First-principles data

crystal; symmetry; system; method; remark; result
Y4HfZr3O14; R-3m; -; r²SCAN; -; "density 5.950 g/cm³; mean distance to the nearest neighbour 2.126 Å; lattice constant a 7.408 Å; lattice constant c 18.17 Å; mean distance from the Zr site to its 6 nearest neighbours 2.083 Å"
Hf5RhRu4; P4/mmm, no. 123; (001)-plane biaxial strain: +1%; r²SCAN; doubtful; "density of states within about 0.2 eV of the Fermi level 0.319 states/eV per atom; energy relative to the unstrained cell 4.138 meV/atom"
Hf4Pt3Au; Pm; -; r2SCAN+rVV10; doubtful: it includes the strain energy of another functional's geometry; energy of formation -1.0 eV/atom
Zr3Ti3CoSeS; P-6; -; r²SCAN; -; energy of formation -0.9 eV/atom
Nb2Sn3Se10; C2/m, no. 12; in the unit cell of Nb2Sn3S10; rVV10; -; theoretical band gap 0.0 eV
HfMoNb; P4/nmm, no. 129; -; SCAN+rVV10; -; density of states within about 0.2 eV of the Fermi level 1.158 states/eV per atom
W5V3; Cmmm, no. 65; -; DFT-LDA; doubtful; density of states within about 0.2 eV of the Fermi level 0.565 states/eV per atom
LuRu2BP; Cmcm, no. 63; -; HISS; -; density of states within about 0.2 eV of the Fermi level 0.308 states/eV per atom
Pd5Bi; Cmme, no. 67; -; MACE-MPA-0 (machine-learned potential); -; "shear modulus (Hill average) 34.98 GPa; Young's modulus (Hill average) 96.81 GPa; Poisson's ratio (Hill average) 0.384; longitudinal speed of sound in a polycrystal 3.906 km/s; transverse speed of sound in a polycrystal 1.697 km/s; elastic Debye temperature 222.4 K"
In2GaAlS4; I-4, no. 82; -; GGA-PBEsol; -; theoretical smallest direct gap 1.631 eV
MnFePt4Ga2; P4/mmm; -; DFT-LDA; -; "density of states within about 0.2 eV of the Fermi level 0.721 states/eV per atom; spin polarisation near the Fermi level -68.80 %; shear modulus (Hill average) 73.69 GPa; Young's modulus (Hill average) 199.7 GPa; elastic constant C11 296.1 GPa; elastic constant C12 211.9 GPa"
Rb2CsYF6; Fm-3m, no. 225; -; HSE; -; volume 24 Å³/atom